Simulation summary

## S replacing Si at the (113) twin boundary of C54-type TiSi<sub>2</sub>, solute density 2.79 per nm², axis labels chosen so that a < b < c
r²SCAN results
remark: the solute changed the boundary's structure
min. S-Ti interatomic distance, d<sub>min</sub>: 2.32 Å
min. S-Si interatomic distance, d<sub>min</sub>: 2.50 Å
net atomic charge of the S solute from Bader analysis: -1.35 e
change in grain boundary normal expansion with respect to the clean boundary: 0.00 Å